DFT results

formula  case  method  remark  shortest bond length between an H atom of the adsorbate and an Ti atom of the surface [Å]  largest change in Si-H bond length on adsorption [Å]  largest change in Si-Si bond length on adsorption [Å]
Si2H6 adsorbed on bare rutile-phase TiO2(110)  molecular adsorption, coverage 0.87 nm⁻²  r2SCAN+rVV10  at best metastable, as a reacted form is lower in r2SCAN+rVV10  2.24  0.011  -0.003